First-principles data

first intermediate of Si–O bond scission in Si(OSiH3)3-OH (SiO2 cluster model) by aqueous HF2⁻, 3 further explicit waters, etchant at 1 mol/L, associative path; at this point: adduct; B3LYP-D4/C-PCM; Si–O_LG distance (LG: leaving group): 1.688 Å; Si–F distance to the incoming group: 1.757 Å; angle between the newly formed bond and the leaving-group bond: 86 deg
gas-phase dissociative ionization e⁻ + BCl(NEtMe) → BCl + NEtMe⁺ (rearranged) + 2 e⁻; CCSD(T)//ωB97X-D3(BJ) (remark: not checked against measurements); 0 K thermochemical limit for the reaction: 8.76 eV